## C2FeO6Tl in R-3
r²SCAN+U results
principal EFG component Vzz at the O site: 12.3 ×10²¹ V/m²
asymmetry parameter of the electric field gradient at O: 0.99
magnitude of CQ(O): 7.61 MHz
highest O NQR frequency: 2.02 MHz